DFT results

Crystal & Space group & Case & Functional & Remark & Average DOS within approximately ±0.2 eV of the Fermi level [states/eV per atom] \\
\hline
trigonal Mo$_{2}$W$_{3}$Nb$_{4}$ & P$\bar{3}$m1 & (10$\bar{1}$0)-oriented surface, 11.7 Å thin film & HSE06 & doubtful & 0.608 \\
SnCaBa & - & (001)-cut slab, approx. thickness 10 Å, Pd instead of the outermost Ba & LDA & - & 0.593 \\
Mg3WRh4 & I4/mmm & (100) surface, 6.5 Å film & r2SCAN & - & 0.537 \\
Nb2Mo2CN3 & P2/m & (110) surface, 5.1 Å film & r2SCAN & - & 0.639 \\
tetragonal Al$_{4}$RhRu$_{3}$ & P4/mmm & (110)-oriented surface, 10.5 Å thin film & rev-vdW-DF2 & - & 0.786 \\
BaIr8P4 & I4/m & (110) surface, 22.0 Å film & HSE06 & - & 0.294 \\
PtPd3Ag2 & - & (001) film, about 8 Å thick (on the ordered crystal's own axes), with Au for the outermost Ag & PBEsol & - & 1.263 \\
MgPt2In & - & (100) film, about 8 Å thick ({110} on the underlying tetragonal axes), with Al for the outermost In & vdW-DF2 & - & 0.401 \\